Calculated properties

HSE06 ΔSCF on r2SCAN+rVV10 geometries gives a Cl atom (bonded to In, and to Al of the surface) of intact adsorbed InCl3 on am-Al2O3 with a surface OH concentration of 7.2 per nm² (areal coverage of 0.90 per square nanometer) (remark: not checked against measurements; one small patch, and a learned potential made the glass; the surface is metastable, as it has a lower form; a bond of the surface opens) a core-level Cl 2p3/2 binding-energy shift (relative to Cl bonded to In in gaseous InCl3) of -2.33 eV.

PBEsol ΔSCF on r2SCAN+rVV10 geometries gives a Cl atom (bonded to Si of the surface) of reacted Cl2 (split into CH3Cl (with CH3 from the slab, with no bond to the surface) and Cl (on Si)) on CH3-functionalized α-cristobalite SiO2(101) with 4.9 Si–CH3 sites/nm² (areal coverage of 0.61 per square nanometer) (remark: not checked against measurements; other products may be lower) a core-level Cl 2p3/2 binding-energy shift (relative to Cl bonded to Cl in gaseous Cl2) of -3.05 eV.

HSE06 ΔSCF on r2SCAN+rVV10 geometries gives a Cl atom (bonded to Hf, and to Hf of the surface) of intact adsorbed HfCl4 on amorphous HfO2 with 6.7 OH per nm² (coverage 0.84 per nm²) (remark: not checked against measurements; one small patch, and a learned potential made the glass) a core-level Cl 2p3/2 binding-energy shift (relative to Cl bonded to Hf in gaseous HfCl4) of -2.92 eV.